{"compound": "reaction Ir(acac)(CO)2* → Ir(CH3C(O)CC(CH3)O)(CO)2* + H* on Ir(111) precovered with 1.2 acac per nm²", "system": "1.61 nm² cell, acac: acetylacetonate", "method": "rev-vdW-DF2", "remark": "this method missed its lab check on clean surfaces' barriers", "intrinsic activation energy of the surface step, from the adsorbed reactant [eV]": 0.81, "Ea,app (from the gas-phase reactant) [eV]": -1.94, "ETS(covered) − ETS(clean), both relative to the gas phase [eV]": 0.03}
{"compound": "gas-phase dissociation SnMe3(GeH3)⁺ → SnMe2(GeH3) + CH3⁺", "method": "ωB97M-V//ωB97X-D3(BJ)", "remark": "not checked against measurements", "energy change on dissociation at 0 K [eV]": 4.41}
{"compound": "Ti₅Si₃", "space_group": "P6₃/mcm, no. 193", "system": "Cl substituting for Ti in an off-center position, Ti(4d) site", "method": "r2SCAN", "relaxation volume in a 192-site supercell [Å3]": 4.3, "minimum interatomic distance between the defect atom and Si [Å]": 2.46, "displacement of the Cl defect atom from its site center [Å]": 0.77}
{"compound": "aqueous cleavage of the Ge-Ge bond of GeH2(GeH3)-GeH3 (a cluster model of germanium) by HF with acetic acid", "system": "microsolvated by 3 additional H2O, c(preassociated etchant) = 1 mol/L, direct path without an adduct", "method": "PBE0-D3(BJ)/SMD//B3LYP-D4", "remark": "this method missed its lab check", "reactant-complex free energy at 25 °C, referenced to the free reactants [kJ/mol]": 26.4, "ΔG‡ relative to separated reactants (Ge-F forming, Ge-Ge breaking, 2 H transfers, 25 °C) [kJ/mol]": 160.1, "ΔG(separated reactants → product complex) at 25 °C [kJ/mol]": 50.4}
{"compound": "IrSi", "space_group": "Pnma, no. 62", "system": "Cᵢ, in equilibrium with CH₄ and H₂ at 1 bar each, compound phases excluded", "method": "RPBE on rescaled r2SCAN geometries", "remark": "not checked against measurements", "log₁₀ ceq (dissolved C atoms per host atom, T = 100 °C)": -41.3, "log₁₀ ceq (dissolved C atoms per host atom, T = 400 °C)": -20.7, "log₁₀ ceq (dissolved C atoms per host atom, T = 800 °C)": -10.9}
{"compound": "melt-quenched amorphous InGaZnO₄ (quench rate 3 K/ps)", "system": "Zn atom (bonded to 4 O at 1.91 to 2.05 Å), quenched sample no. 2, free of defects", "method": "r2SCAN", "remark": "such values missed their lab check; a learned potential made the glass", "QCC C_Q for Zn-67 [MHz]": -17.8, "ηQ": 0.49}
{"compound": "amorphous AlN", "system": "one H2O molecule, at one cell's lowest site, centred 1.77 Å from the nearest atom of the undisturbed glass, closest contact H to N 1.47 Å, at rest", "method": "r2SCAN+rVV10", "remark": "a learned potential made the glass; bonds of the glass change; for the intact gas, which may also react with the glass", "7th highest harmonic frequency of the guest (host atoms fixed) [cm-1]": 520, "8th highest harmonic frequency of the guest (host atoms fixed) [cm-1]": 440, "9th highest harmonic frequency of the guest (host atoms fixed) [cm-1]": 240}
{"compound": "gas-phase dissociative ionization e⁻ + AlMe2(NSi2H6) → AlMe2 + NSi2H6⁺ (rearranged) + 2 e⁻", "method": "CCSD(T)//ωB97X-D3(BJ)", "remark": "not checked against measurements", "thermodynamic energy threshold E_thr at 0 K [eV]": 10.81}
{"compound": "an adlayer of CN on Si-terminated NiSi2(111)", "system": "1.15 nm² cell", "method": "optB88-vdW//rev-vdW-DF2", "remark": "not checked against measurements; the surface itself rearranges; may be far too high, as forms that rebuild the surface were set aside", "integral formation energy per adsorbate at 15.6 nm⁻² coverage, vs. CH₄(g), NH₃(g) and H₂(g) [eV]": 2.80}
{"compound": "hydroxylated bixbyite Y2O3(111), with 3.1 bridging OH per nm²", "system": "Cl atom (in Cl3Hf; bonded to Hf, and to Y of the surface) of the adsorbed product of the step O-H* + HfCl4 → O-HfCl3* + HCl, coverage 0.52 per nm²", "method": "r2SCAN ΔSCF on r2SCAN+rVV10 geometries", "remark": "not checked against measurements; the product may have lower forms", "Cl 2p3/2 binding energy shift relative to Cl bonded to Hf in gas-phase HfCl₄ [eV]": -3.30, "initial-state contribution to the Cl 2p3/2 core-level shift relative to Cl bonded to Hf in gas-phase HfCl₄ [eV]": -2.18, "screening contribution to the Cl 2p3/2 binding energy shift with respect to Cl bound to Hf in gaseous HfCl₄ [eV]": -1.12}
{"compound": "(3 OH + 1 H₂O) per 4 top Ga atoms on GaN(0001)", "system": "reaction O-H* + SiMe3(NMe2) → O-SiMe3* + HNMe2 (SiMe3(NMe2) = (dimethylamino)trimethylsilane), lateral cell area: 1.05 nm²", "method": "optB88-vdW//r2SCAN+rVV10", "remark": "not checked against measurements; the polar slab has an unscreened field; the slab has a lower form", "reaction energy with the products still adsorbed, referenced to the separated reactants [eV]": -1.00, "ΔE_rxn (separated reactants → separated products) [eV]": -0.59, "desorption energy of the gaseous by-product [eV]": 0.41}
{"compound": "the gas-phase reaction Co(EtCp)2 + H2 → Co(EtCp)H + EtCpH", "method": "ωB97M(2)//PBE0-D3(BJ)", "remark": "not checked against measurements; the functionals disagree widely; far from the other functionals; a ground state's spin is unsure", "ΔrH(298 K) [kJ/mol]": 296.1}
{"compound": "Ti", "space_group": "P6₃/mmc, no. 194", "system": "germanium on a titanium site at an I2-type (0001) stacking fault", "method": "r2SCAN", "remark": "this method probably overstates the magnetism", "m_Ge at the fault-plane nearest site [μB]": 0.00}
{"compound": "(110) surface of ZnF₂", "system": "reaction Zn* + F* + Ga(NMe2)3(g) → Zn(NMe2)* + GaF(NMe2)2(g) at a top Zn atom (originally bonded to 5 F), lateral cell area of 1.65 nm²", "method": "RPBE//r2SCAN+rVV10", "remark": "not checked against measurements", "ΔE_rxn for the ligand-uptake step [eV]": 0.88}
{"compound": "ZrO₂ in the polar orthorhombic Pca2_1 structure with Ca replacing 3.12% of the cations and O vacancies on 1.56% (compensating) and 3.12% (uncompensated) of the O sites", "system": "no applied stress, one SQS realization with cell contents Zr₃₁CaO₆₁", "method": "r2SCAN+rVV10", "Ca effective coordination number": 5.9, "mean bond length around Ca [Å]": 2.300, "Zr effective coordination number": 6.4, "mean bond length around Zr [Å]": 2.140, "O effective coordination number": 3.4, "mean bond length around O [Å]": 2.142}
{"compound": "reaction [VOF₃(H₂O)₂] + HF ⇌ [VOF₃(HF)(H₂O)] + H₂O in aqueous solution", "method": "ωB97M-V/C-PCM//B3LYP-D4 with no outer waters", "remark": "not checked against measurements, and ωB97M-V/SMD's mean absolute error on binding constants is 8.1 log units", "base-10 logarithm of the equilibrium constant at 25 °C": -3.8}
{"compound": "gas-phase reaction [InH2(SH)]2 → 2 InH2(SH)", "method": "r2SCAN-D4//PBE0-D3(BJ)", "remark": "not checked against measurements", "dissociation enthalpy at 298 K [kJ/mol]": 142.0}
{"compound": "molybdenite (MoS₂)", "space_group": "P6₃/mmc, no. 194", "system": "Ir_Mo, Δμi = 0 for all elements, relative to the elemental phases", "method": "rev-vdW-DF2 with HSE06 band edges", "remark": "not checked against measurements", "formation energy (EF = Eg/2) [eV]": 4.30, "thermodynamically stable charge state at EF = E_VBM + Eg/2 [e]": 0.00}
{"compound": "bond cleavage in Ta(NH₂)Br₅* yielding Ta(NH)Br₅* + H* on ε-TaN(101̄1) terminated by N atoms", "method": "optB88-vdW//rev-vdW-DF2", "remark": "this method puts whole depositions too far uphill", "surface reaction energy ΔE, each adsorbate in its own cell [eV]": -1.60}
{"compound": "one Rh atom on substrate-free graphene with a hexagonal six-atom vacancy whose 6 undercoordinated edge atoms are exchanged for N", "method": "RPBE on r2SCAN+rVV10 geometries", "remark": "the same calculation in r2SCAN+rVV10 missed its lab check", "binding energy at the most stable site, relative to the free atom (positive = bound) [eV]": 4.00, "energy relative to an adatom on the pristine sheet at its deepest site [eV]": -3.10}
{"compound": "N-for-O substitution in amorphous In-Zn oxide with 1 In to every 1 Zn", "system": "O site, original bond lengths 1.96 Å (Zn), 2.02 Å (In), 2.14 Å (In)", "method": "DD-PBE0", "remark": "a learned potential made the glass; not checked against measurements, and a related check on crystals missed; one site in one model", "O-vacancy filling reaction energy vs. ½N₂ (q_empty = 0, q_filled = -1, EF at CBM, favorable below zero) [eV]": 1.10, "O-vacancy filling reaction energy vs. ½N₂ (q_empty = +2, q_filled = -1, EF at CBM, favorable below zero) [eV]": 0.74}
{"compound": "transformation of CH₃C(O)OOH plus GeH₂(OH)(SiH₃) into CH₃COOH plus GeH₂(OH)(OSiH₃) under aqueous conditions", "system": "1 M in pure H2O, no dissociation, no explicit solvent waters", "method": "ωB97M-V/SMD//B3LYP-D4", "remark": "checked against only a few measurements", "ΔG of reaction (25 °C) [kJ/mol]": -454.2, "electronic energy change of the reaction [kJ/mol]": -461.7}
{"compound": "hydrolysis of the Si–N bond in the silicon nitride cluster model Si(NHSiH₃)(OH)₂-NHSiH₃ by water in aqueous solution", "system": "+3 explicit H2O, pure H2O, associative", "method": "ωB97M-V/SMD//B3LYP-D4", "remark": "this method missed its lab check", "E_elec(PC) rel. to isolated reactants [kJ/mol]": -65.4}
{"compound": "amorphous In₂O₃", "system": "O atom (bonded to 4 In; 3.21 Å from the defect) at interstitial H (charge -1; as H on metal; nearest metals In at 1.8 Å, In at 1.9 Å, In at 3.2 Å, In at 3.3 Å and In at 3.4 Å)", "method": "r2SCAN", "remark": "not checked against measurements; a learned potential made the glass; usually not the lowest form at this charge; includes a lasting rearrangement of the glass; without the cell's charged background, about 0.2 eV higher per unit of positive charge; with the core hole its sign may differ", "O 1s binding energy shift without final-state effects, relative to the O average in the defect-free film [eV]": 0.07, "initial-state O 1s core-level shift (CLS) from the same atom's binding energy in the pristine structure [eV]": 0.12}